Calculated properties

compound  symmetry  system  method  ionization potential [eV]
SrSn2Se3  -  film with its surfaces parallel to the (010) planes, thickness t ≈ 11 Å (ordered-cell indices)  PBEsol  4.41
AlB3As4  R3m  (11-20)-oriented surface, film thickness 8.7 Å  LDA  5.18
Ag3MnF7  -  film with its surfaces parallel to the (010) planes, thickness t ≈ 11 Å (ordered-cell indices)  r2SCAN  6.15
In2SeS  Imm2  two-dimensional crystal, 2L  PBEsol+D3(BJ)  5.79
ScGa2AlO6  C2/c  (001) surface, 10.3 Å film  BEEF-vdW  6.79
Tl5InS4  C2/m  two-dimensional crystal, 1-layer  rev-vdW-DF2  4.49
Sc3GaAlN5  Imm2  (010)-oriented surface, film thickness 6.6 Å  HSE06  4.58
MgI2  R-3m  two-dimensional crystal, 2L  HISS  7.42
Fr2PtH2  I4/mmm  (100) surface, 4.4 Å film  PBEsol  2.55
GdSeO3Cl  Pnma  (010)-oriented surface, film thickness 3.5 Å  PBEsol+SOC  7.03
Li3LaAs2  -  film with its surfaces parallel to the (10-10) planes, ≈11 Å thick, Li → Cu substitution at the outermost Li sites  HSEsol  5.13
SrSeO3  Pnma  (100)-oriented surface, film thickness 12.5 Å  vdW-DF-cx  5.35
CoTeI  C2/m  two-dimensional crystal, 3L  rVV10  4.87
BaCuBSe3  C2/m  (001)-oriented surface, film thickness 21.2 Å  HISS+SOC  5.22
In3Ga2P4Sb  R3m  (11-20)-oriented surface, film thickness 4.1 Å  vdW-DF3-opt2  5.52
MgPbSe2  C2/m  (100)-oriented surface, film thickness 10.1 Å  PBEsol  4.00